Simulation summary

At the DFT-r2SCAN level, decohesion at a (100) layer of tantalum atoms substituting for copper in copper (Cu) [Fm-3m] (tantalum sheet concentration 3.92/nm², equivalent to 1 in every 4 primitive planar cells, neutral supercell, to be split at an interlayer distance of 1.79 Å, Ta in the still intact crystal) shows a Bader charge of Ta of 1.12 e, a shortest Ta-Cu distance of 2.527 Å and an expansion normal to the sheet of 0.28 Å.
At the r²SCAN on r²SCAN+rVV10 geometries level, a surface Ta atom (bonded to 5 N, and to C of the adsorbate; 0.5 Å below the adsorbate-free surface's top heavy atom) beside reacted CH3F (split into CH3 (on Ta) and F (on Ta)) on bare cubic TaN(100), distorted (coverage 0.65 per nm²) (remark: the thin slab distorts; the surface is metastable, as it has a lower form; other products may be lower) shows a Bader charge of Ta (ground state) of 1.99 e and a Bader charge of Ta (with the core hole, counting its charge) of 1.46 e.
According to DFT-r2SCAN, vacancy-assisted tantalum migration in molybdenum monophosphide (MoP) [P-6m2] (substituting for Mo, as a complex with a vacant Mo site) (remark: a structure wasn't relaxed in its final electronic state) has a Bader charge of Ta (at the transition state) of 1.40 e, a magnetic moment of Ta (at the transition state) of 0 μB, a relaxation volume (at the transition state) of 7.0 Å³, a shortest Ta-P distance (at the transition state) of 2.47 Å and a shortest Ta-Mo distance (at the transition state) of 3.19 Å.
According to DFT-r2SCAN, tantalum at an interstitial site in zirconium boride (ZrB2) [P6/mmm] has a Bader charge of Ta of 1.09 e, a magnetic moment of Ta of 0 μB, a relaxation volume of 31.1 Å³ and a shortest Ta-B distance of 2.03 Å.
At the r²SCAN on r²SCAN+rVV10 geometries level, a surface Ta atom (bonded to 10 Ta, and to O of the adsorbate; level with the adsorbate-free surface's top heavy atom; one of 4 alike) beside intact adsorbed Mo(CO)6 on adsorbate-free Ta (110) facet (surface concentration Γ = 0.81 nm⁻²) shows a Bader charge of Ta (ground state) of 0.18 e and a Bader charge of Ta (with the core hole, counting its charge) of -0.51 e.
At the r²SCAN on r²SCAN+rVV10 geometries level, a Ta atom (in a molecule with no bond to the surface; bonded to 5 N) of intact adsorbed Ta(NMe2)5 on Si(100)-(2×1), with one H on each dimer atom (coverage 0.85 per nm²) shows a Bader charge of Ta (ground state) of 2.56 e, a Bader charge of Ta (with the core hole, counting its charge) of 2.26 e and an adsorbate's gain of Bader electrons with the core hole (which overstates the charge transfer) of 0.10.
According to DFT-r2SCAN, tantalum hopping between interstitial positions in tungsten monocarbide (WC) [P-6m2] has a Bader charge of Ta (in the lowest state) of 1.76 e, a magnetic moment of Ta (in the lowest state) of 0 μB, a relaxation volume (in the lowest state) of 22.0 Å³, a shortest Ta-C distance (in the lowest state) of 2.21 Å and a shortest Ta-W distance (in the lowest state) of 2.83 Å.
According to DFT-r2SCAN, tantalum hopping between interstitial positions in niobium(III) nitride (NbN) [P-6m2] has a Bader charge of Ta (at the transition state) of 1.01 e, a magnetic moment of Ta (at the transition state) of 0 μB, a relaxation volume (at the transition state) of 28.2 Å³, a shortest Ta-N distance (at the transition state) of 1.93 Å and a shortest Ta-Nb distance (at the transition state) of 2.24 Å.
At the DFT-r2SCAN level, a tantalum atom occupying a hafnium lattice site paired with a zirconium atom occupying a hafnium lattice site in monoclinic hafnium dioxide [P21/c] (charge +1, atom: Ta with 7 O at 1.94 to 2.21 Å, part of the defect) shows a Bader charge of Ta (ground state) of 2.94 e.
At the DFT-r2SCAN level, Ta on Zr's site in amorphous Cu50Zr50 (mean over sites) (remark: a learned potential made the glass) shows a Bader charge of Ta of 0.02 e, a Bader volume of Ta of 21.0 Å³, a magnetic moment of Ta of 0 μB and a distance from Ta to its nearest atom of 2.71 Å.
At the DFT-r2SCAN level, vacancy-assisted tantalum migration in Ti2CN [I41/amd] (ordered alloy, substitutional on the Ti site, paired with a Ti vacancy) shows a Bader charge of Ta (at the transition state) of 2.16 e, a magnetic moment of Ta (at the transition state) of 0 μB, a relaxation volume (at the transition state) of 6.6 Å³, a shortest Ta-N distance (at the transition state) of 1.92 Å and a shortest Ta-C distance (at the transition state) of 2.22 Å.